DFT results

Task: estimate the transition-state theory with Eckart tunneling on PW6B95-D3(BJ)//ωB97X-D3(BJ) result for the vapor-phase conversion of SiH3N(CH3)2 and SnCl4 into SiH2ClN(CH3)2 and SnHCl3 by exchange of ligands (remark: not checked against measurements).
Answer: log10 of the rate constant in cm³ molecule⁻¹ s⁻¹ (100 °C, high-pressure limit) -26.1, log10 of the rate constant in cm³ molecule⁻¹ s⁻¹ (200 °C, high-pressure limit) -23.7, log10 of the rate constant in cm³ molecule⁻¹ s⁻¹ (300 °C, high-pressure limit) -22.2 and log10 of the rate constant in cm³ molecule⁻¹ s⁻¹ (400 °C, high-pressure limit) -21.1

Q: What does transition-state theory with Eckart tunneling on ωB97M-V//ωB97X-D3(BJ) give for the gas-phase protolysis Hf(N(CH3)2)3Cp + CH3OH → Hf(N(CH3)2)3(CH3O) + CpH (remark: this method missed its lab check on rates; part of the path wasn't followed, so the barrier may be higher)?
A: The log10 of the rate constant in cm³ molecule⁻¹ s⁻¹ (100 °C, high-pressure limit) is -22.3, the log10 of the rate constant in cm³ molecule⁻¹ s⁻¹ (200 °C, high-pressure limit) is -20.8, the log10 of the rate constant in cm³ molecule⁻¹ s⁻¹ (300 °C, high-pressure limit) is -19.7 and the log10 of the rate constant in cm³ molecule⁻¹ s⁻¹ (400 °C, high-pressure limit) is -19.0.